r2SCAN+U with independent particles and r2SCAN+U's gap run on VCrFe2O6 (R3) finished: spread of the onset of absorption between polarisations = 0.38 eV, electronic permittivity by independent particles = 6.92, absorption coefficient at 589 nm = 2.46 per μm, limiting solar efficiency of a film 30 nm thick = 9.9 %
r2SCAN with independent particles and HSE06's gap run on InS9 (R-3), gap: HSE06, wavelength: 589, thickness: 500 finished: spread of the onset of absorption between polarisations = 0.07 eV, absorption coefficient at 589 nm = 1.73 per μm, limiting solar efficiency of a film 500 nm thick = 23.5 %, electronic permittivity by independent particles = 6.71
r2SCAN with independent particles and HSE06's gap run on InAlS2 (R3m) finished: spread of the onset of absorption between polarisations = 0.59 eV, electronic permittivity by independent particles = 6.22, limiting solar efficiency of a film 500 nm thick = 4.7 %, absorption coefficient at 589 nm = 0.00 per μm
r2SCAN with independent particles and HSE06's gap run on NaAsP2O7 (P1), gap: HSE06, wavelength: 589, thickness: 500 finished: spread of the onset of absorption between polarisations = 0.20 eV, absorption coefficient at 589 nm = 0.00 per μm, limiting solar efficiency of a film 500 nm thick = 0.0 %, electronic permittivity by independent particles = 2.94, Abbe number = 45.1
r2SCAN+rVV10 with independent particles and HSE06's gap run on SiTeSe (C2/m) finished: spread of the onset of absorption between polarisations = 0.23 eV, electronic permittivity by independent particles = 6.43, limiting solar efficiency of a film 500 nm thick = 13.1 %, absorption coefficient at 589 nm = 0.53 per μm
r2SCAN with independent particles and HSE06's gap run on CuSbTeSe (P6_3mc) finished: spread of the onset of absorption between polarisations = 0.06 eV, electronic permittivity by independent particles = 21.89, limiting solar efficiency of a film 30 nm thick = 22.9 %, absorption coefficient at 589 nm = 79.47 per μm
r2SCAN with independent particles and HSE06's gap run on YSiBrF4 (P2_1/m) finished: spread of the onset of absorption between polarisations = 3.24 eV, electronic permittivity by independent particles = 2.67, limiting solar efficiency of a film 500 nm thick = 4.0 %, absorption coefficient at 589 nm = 0.00 per μm
r2SCAN+rVV10 with independent particles and HSE06's gap run on CdKAs (P6_3/mmc) finished: spread of the onset of absorption between polarisations = 1.51 eV, electronic permittivity by independent particles = 10.64, limiting solar efficiency of a film 500 nm thick = 16.7 %, absorption coefficient at 589 nm = 13.02 per μm
r2SCAN with independent particles and G0W0's gap run on TaDyN2S (P3m1) finished: spread of the onset of absorption between polarisations = 0.11 eV, electronic permittivity by independent particles = 8.07, limiting solar efficiency of a film 500 nm thick = 7.4 %, absorption coefficient at 589 nm = 0.00 per μm
r2SCAN+U+rVV10 with independent particles and HSE06's gap run on DyCuO3 (Pnma), gap: HSE06, wavelength: 589, thickness: 30 finished: spread of the onset of absorption between polarisations = 0.04 eV, absorption coefficient at 589 nm = 0.00 per μm, limiting solar efficiency of a film 30 nm thick = 10.0 %, electronic permittivity by independent particles = 7.89
r2SCAN with independent particles and HSE06's gap run on pyrochlore Nb2Cd2O7, gap: HSE06, wavelength: 589, thickness: 500 finished: spread of the onset of absorption between polarisations = 0.00 eV, absorption coefficient at 589 nm = 0.00 per μm, limiting solar efficiency of a film 500 nm thick = 0.0 %, electronic permittivity by independent particles = 5.16, Abbe number = 19.7
r2SCAN with independent particles and G0W0's gap run on Sn23O44 (P2/m), gap: G0W0, wavelength: 589, thickness: 500 finished: spread of the onset of absorption between polarisations = 0.76 eV, absorption coefficient at 589 nm = 0.00 per μm, limiting solar efficiency of a film 500 nm thick = 0.5 %, electronic permittivity by independent particles = 3.63